Calculated properties

Within r²SCAN+rVV10, Nb2Rb5S4Cl9 [Immm, orthorhombic] is found to have a S NQCC (absolute value) of 31.9 MHz and a position of the highest-frequency peak in the sulfur NQR spectrum of 16.1 MHz.